[revPBE] Sc2Se2Te (space group R3m), neutral vacant selenium site (VSe) (3-fold site), 35-atom supercell at -1% equibiaxial strain parallel to (0001), pure elements as reservoirs (remark: doubtful: it includes the strain energy of another functional's geometry): ΔE_f = 3.2 eV
[r2SCAN meta-GGA] ordered TiSi0.5Ge0.5 (space group C2/m), neutral silicon on the titanium site (SiTi), 28 atoms per supercell, pure elements as reference (remark: doubtful: the cell's symmetry or starting geometry may have kept it from a lower structure): ΔE_f = 1.7 eV
[r2SCAN meta-GGA] YGaO3 (space group R32), neutral O vacancy (next to 2 Ga and 2 Y), 40-atom cell, from the pure elements: ΔE_f = 6.0 eV
[DFT (PBEsol)] wurtzite CdS (space group P6_3mc), neutral fluorine interstitial (F_i), supercell of 36 atoms, under cadmium-rich conditions: ΔE_f = -1.2 eV
[DFT (PBEsol)] ordered Sc0.5Al0.5N (space group P-4m2), neutral vacant scandium site (VSc), 32 atoms per supercell, pure elements as reference (remark: doubtful: it includes the strain energy of another functional's geometry): ΔE_f = 9.1 eV
[PET-MAD-S 1.6 (machine-learned potential)] Al6Cu5Ir (space group Pmmm), neutral vacant copper site (VCu) (next to 8 Al), 24 atoms per supercell, pure elements as reference: ΔE_f = 0.0 eV
[DFT (PBEsol)] 4H-SiC, neutral vacant carbon site (VC) (site 1 of 2), supercell of 72 atoms, under silicon-rich conditions: ΔE_f = 4.1 eV
[DFT (PBE)] rutile HfO2, neutral vacant oxygen site (VO), supercell of 24 atoms, under oxygen-rich conditions (remark: doubtful: it includes the strain energy of another functional's geometry): ΔE_f = 6.9 eV
[SevenNet-0 (machine-learned potential)] Ca2NBr (space group R-3m), neutral bromine self-interstitial (Br_i), biaxially strained by +2.25% in the (0001) plane (ordered-cell indices), supercell of 28 atoms, chemical potentials of the pure elements: ΔE_f = 1.9 eV
[DFT (PBEsol)] Al4GaPAs4 (space group R3m), neutral vacant arsenic site (VAs) (site 3 of 4), 40 atoms per supercell, pure elements as reference (remark: doubtful: it includes the strain energy of another functional's geometry): ΔE_f = 3.8 eV
[WC] Al4In3Sr11 (space group Fm-3m), neutral vacant strontium site (VSr) (14-fold site), 36 atoms per supercell, pure elements as reference (remark: doubtful: it includes the strain energy of another functional's geometry): ΔE_f = 1.4 eV
[PBE+D3(BJ)] Bi2Sb2SeTe5 (space group Cm), neutral selenium on the bismuth site (SeBi) (site 2 of 2), 30 atoms per supercell, pure elements as reference: ΔE_f = 1.4 eV
[PET-OMat-S (machine-learned potential)] Pt2Mo (space group Immm), neutral vacant molybdenum site (VMo), supercell of 27 atoms, under platinum-rich conditions: ΔE_f = 1.3 eV
[DFT (PBEsol)] ordered Ta0.5Nb0.5Co3 (space group P-6m2), neutral oxygen interstitial (O_i), 24 atoms per supercell, pure elements as reference: ΔE_f = -1.0 eV
[DFT (PBE)] cubic Laves phase Rh2Ca, neutral oxygen interstitial (O_i), supercell of 24 atoms, under calcium-rich conditions: ΔE_f = -1.3 eV
[LAK] C15 CaAl2 (space group Fd-3m), neutral Ca vacancy, 24-atom cell, Ca-rich (remark: doubtful: it includes the strain energy of another functional's geometry): ΔE_f = 2.3 eV
[DFT (PBEsol)] ordered CoGe0.25Si0.75 (space group R3), neutral vacant germanium site (VGe), 32 atoms per supercell, pure elements as reference: ΔE_f = 2.2 eV
[MACE-MPA-0 (machine-learned potential)] AlInMgO4 (space group R3m), neutral vacant oxygen site (VO) (next to 3 Al), 28 atoms per supercell, pure elements as reference: ΔE_f = 6.9 eV
[MACE-MPA-0 (machine-learned potential)] AlP (space group I-4m2), neutral H interstitial, under -2% of biaxial strain in the (001) plane, 32-atom cell, Al-rich: ΔE_f = 1.6 eV
[PET-OMat-S (machine-learned potential)] Mn2NH (space group R-3m), neutral H vacancy, 28-atom cell, from the pure elements: ΔE_f = 0.1 eV
[DFT (PBEsol)] NbScPb2O6 (space group Amm2), neutral vacant oxygen site (VO) (next to 1 Nb), 30 atoms per supercell, pure elements as reference: ΔE_f = 5.1 eV
[SevenNet-l3i5 (machine-learned potential)] MoWTa2P4 (space group Amm2), neutral vacant tantalum site (VTa) (site 2 of 2), 24 atoms per supercell, pure elements as reference: ΔE_f = 2.6 eV
[DFT-LDA] Al2GaInSe6 (space group R3), neutral vacant selenium site (VSe) (site 1 of 2), 30 atoms per supercell, pure elements as reference: ΔE_f = 2.1 eV
[DFT (PBE)] Ga5AlAs6 (space group R3), neutral Ga-on-Al antisite, 48-atom cell, from the pure elements: ΔE_f = 0.3 eV